DFT results

Task: estimate the PET-MAD-S 1.6 (machine-learned potential) result for Pd2SeTe (space group P-6m2) (+1% biaxial strain in the (0001) plane).
Answer: E(ε) − E(0) 1.631 meV atom⁻¹ and half-trace of the in-plane stress tensor (compression negative) 1.259 GPa

Q: What does r²SCAN give for tetragonal CdSnSe2 (space group No. 123) (uniaxial [001] strain of +2.4%)?
A: The E(ε) − E(0) is 4.427 meV atom⁻¹ and the uniaxial stress (tension positive) is 2.365 GPa.

Task: estimate the GGA-PBEsol result for InBi (space group Immm) (-0.5% uniaxial strain along [100]) (remark: doubtful).
Answer: E(ε) − E(0) 0.195 meV atom⁻¹

Task: estimate the GGA-PBEsol result for rhombohedral ZnMg3O4 (space group No. 166) (uniaxial [0001] strain of +0.5%).
Answer: E(ε) − E(0) 0.225 meV atom⁻¹ and uniaxial stress (tension positive) 1.494 GPa

Task: estimate the GGA-PBEsol result for zircon-type scandium(III) phosphate (uniaxial [110] strain of +1.5%).
Answer: E(ε) − E(0) 0.658 meV atom⁻¹ and uniaxial stress (tension positive) 1.672 GPa

Task: estimate the GGA-PBE result for monoclinic AlScN2 (space group No. 12) (uniaxial [001] strain of -3%).
Answer: E(ε) − E(0) 10.73 meV atom⁻¹ and uniaxial stress (tension positive) -11.68 GPa

Task: estimate the PET-OMat-S (machine-learned potential) result for a sheet of AlCl3 (+1% biaxial strain in its plane).
Answer: E(ε) − E(0) 1.288 meV atom⁻¹ and mean normal membrane stress (tension positive) 0.514 N/m

Task: estimate the MACE-MPA-0 (machine-learned potential) result for W3Mo (space group R-3m) (+2% biaxial strain in the (0001) plane).
Answer: E(ε) − E(0) 19.23 meV atom⁻¹ and half-trace of the in-plane stress tensor (compression negative) 9.342 GPa

Task: estimate the GGA-PBEsol result for inverse spinel MgGa2O4 (space group Imma) (+2.25% uniaxial strain along [001], other dimensions held).
Answer: E(ε) − E(0) 3.952 meV atom⁻¹ and uniaxial stress (tension positive) 5.909 GPa

Task: estimate the PET-OMat-S (machine-learned potential) result for monoclinic Ni2Mo2W (space group No. 12) (uniaxial [100] strain of -1%).
Answer: E(ε) − E(0) 1.323 meV atom⁻¹ and uniaxial stress (tension positive) -3.066 GPa

Task: estimate the PBE+D3(BJ) result for trigonal MoTiS2Se2 (space group No. 156) (uniaxial [1-100] strain of -0.5%).
Answer: E(ε) − E(0) 0.246 meV atom⁻¹ and uniaxial stress (tension positive) -0.731 GPa

Q: What does SevenNet-l3i5 (machine-learned potential) give for rutile SnO2 (space group P42/mnm) (+1.5% uniaxial strain along [100])?
A: The E(ε) − E(0) is 0.966 meV atom⁻¹ and the uniaxial stress (tension positive) is 1.651 GPa.

Task: estimate the MACE-MPA-0 (machine-learned potential) result for monoclinic CoIr7Sc4 (space group No. 12) (uniaxial [001] strain of +1.6%).
Answer: E(ε) − E(0) 2.776 meV atom⁻¹ and uniaxial stress (tension positive) 3.373 GPa

Task: estimate the MACE-MPA-0 (machine-learned potential) result for rhombohedral Na3SbSeS3 (space group No. 160) (biaxial ε∥ = -1.5%, (0001) plane).
Answer: E(ε) − E(0) 0.493 meV atom⁻¹ and half-trace of the in-plane stress tensor (compression negative) -0.222 GPa

Q: What does PET-OMat-S (machine-learned potential) give for rhombohedral IrPd (space group No. 166) (biaxial ε∥ = +1.2%, (0001) plane)?
A: The E(ε) − E(0) is 6.032 meV atom⁻¹ and the half-trace of the in-plane stress tensor (compression negative) is 5.255 GPa.

Q: What does r²SCAN give for orthorhombic tungstia (space group No. 63) (uniaxial [100] strain of -2%)?
A: The E(ε) − E(0) is 3.137 meV atom⁻¹ and the uniaxial stress (tension positive) is -3.394 GPa.

Q: What does PET-MAD-S 1.6 (machine-learned potential) give for tetragonal TaRb3O8 (space group No. 121) (uniaxial [100] strain of +1.2%)?
A: The E(ε) − E(0) is 0.534 meV atom⁻¹ and the uniaxial stress (tension positive) is 0.843 GPa.

Q: What does PET-OMat-S+D3(BJ) (machine-learned potential) give for GaAl2N3 (space group P3m1) (+1.5% shear strain between [11-20] and [1-100])?
A: The E(ε) − E(0) is 1.068 meV atom⁻¹ and the τ_shear is 2.073 GPa.

Q: What does PET-OMat-S (machine-learned potential) give for double perovskite strontium nickel molybdate (space group No. 87) (uniaxial [100] strain of +1%)?
A: The E(ε) − E(0) is 0.668 meV atom⁻¹ and the uniaxial stress (tension positive) is 1.690 GPa.

Task: estimate the GGA-PBEsol result for trigonal ZnCdS2 (space group No. 156) (biaxial ε∥ = +1.2%, (0001) plane).
Answer: E(ε) − E(0) 2.140 meV atom⁻¹ and half-trace of the in-plane stress tensor (compression negative) 1.253 GPa

Q: What does PET-OMat-S (machine-learned potential) give for VNbO4 (space group Cmmm) (+1% biaxial strain in the (001) plane)?
A: The E(ε) − E(0) is 2.026 meV atom⁻¹ and the half-trace of the in-plane stress tensor (compression negative) is 2.769 GPa.

Task: estimate the MACE-MPA-0 (machine-learned potential) result for Ruddlesden–Popper Ti3La2K2O10 (biaxial ε∥ = +1.6%, (110) plane).
Answer: E(ε) − E(0) 3.901 meV atom⁻¹ and half-trace of the in-plane stress tensor (compression negative) 2.759 GPa

Q: What does PET-MAD-S 1.6 (machine-learned potential) give for BaSrTa2O6 (space group P4/mmm) (+0.8% uniaxial strain along [100])?
A: The E(ε) − E(0) is 0.889 meV atom⁻¹ and the uniaxial stress (tension positive) is 2.683 GPa.

Q: What does SevenNet-0 (machine-learned potential) give for M'-yttrium orthotantalate (+4.5% [010]/[100] shear strain)?
A: The E(ε) − E(0) is 4.613 meV atom⁻¹ and the τ_shear is 2.567 GPa.